{"compound": "La2ZrIr3Ge4", "space_group": "P-4m2", "method": "r2SCAN meta-GGA", "states at the Fermi level [per eV per atom]": 0.58}
{"compound": "Sr3InGa3", "space_group": "C2/m", "method": "r2SCAN meta-GGA", "energy of formation [eV per atom]": -0.52}
{"compound": "Fe2Pd5Au5", "space_group": "C2/m", "method": "r2SCAN meta-GGA", "electrons per atom (filled shells, Fe 3d)": 6.4, "band centre from the Fermi level (filled shells, Fe 3d) [eV]": -4.02, "electrons per atom (filled shells, Pd 4d)": 9.4, "band centre from the Fermi level (filled shells, Pd 4d) [eV]": -2.58, "electrons per atom (filled shells, Au 5d)": 9.7, "band centre from the Fermi level (filled shells, Au 5d) [eV]": -4.59}
{"compound": "NaUVO5", "space_group": "C2/c", "method": "r2SCAN+U", "energy above hull [meV/atom]": 57, "density [g/cm³]": 5.48}
{"compound": "PbSn3Se4", "space_group": "Cmmm", "method": "r2SCAN+rVV10", "nearest neighbours (Sn–Se) [Å]": 2.98, "nearest neighbours (Pb–Se) [Å]": 3.05}
{"compound": "MgMnSb2S4Br2", "space_group": "C2/m", "method": "HSE06 hybrid DFT", "calculated band gap [eV]": 2.33}
{"compound": "Fe8Zn", "space_group": "I4/mmm", "method": "r2SCAN meta-GGA", "nearest neighbours (Fe–Fe) [Å]": 2.45, "nearest neighbours (Fe–Zn) [Å]": 2.51}
{"compound": "Sr3Pt2Al9", "space_group": "Immm", "method": "r2SCAN meta-GGA", "mean Bader basin volume (Sr) [Å³]": 18.8, "mean Bader basin volume (Pt) [Å³]": 38.7, "mean Bader basin volume (Al) [Å³]": 18.0}